First-principles data

When rhombohedral CsKSe (space group R-3m) is calculated with PET-OMat-S (machine-learned potential), the heat of formation is -1.08 eV per atom. When orthorhombic BaAg2SiSe2S2 (space group Fmm2) is calculated with GGA-PBEsol, the heat of formation is -0.85 eV per atom. We ran BLYP on tetragonal ZnIn6SiN8 (space group P-42m) (remark: doubtful: it includes the strain energy of another functional's geometry) and found that its heat of formation is -0.12 eV per atom. We ran GGA-PBEsol on trigonal Ba2CaSe3 (space group P-3m1) and found that its heat of formation is -2.02 eV per atom. We ran GGA-PBEsol on stannite CuZn2InS4 (space group I-42m) and found that its heat of formation is -0.67 eV per atom. When trigonal sodium hexafluorostannate(IV) (Na2SnF6) (space group P-31m) is calculated with DFT-LDA (remark: doubtful: it includes the strain energy of another functional's geometry), the heat of formation is -2.85 eV per atom. We ran GGA-PBEsol on orthorhombic ZrMoN2 (space group Amm2) and found that its heat of formation is -1.12 eV per atom. We ran GGA-PBEsol on Cu2ZnHfS4 (space group I-42m) and found that its heat of formation is -0.80 eV per atom. When VAu3 (space group P4/mmm) is calculated with GGA-PBEsol (remark: not the ground state; doubtful), the heat of formation is -0.03 eV per atom. We ran GGA-PBEsol on Ga5As4Sb (space group Cm) and found that its heat of formation is -0.26 eV per atom. When rhombohedral cadmium metagermanate (CdGeO3) (space group R-3c) is calculated with rSCAN (remark: doubtful: it includes the strain energy of another functional's geometry), the heat of formation is -1.59 eV per atom. We ran r2SCAN-L on orthorhombic TaNbSiGe (space group Pmm2) and found that its heat of formation is -0.18 eV per atom.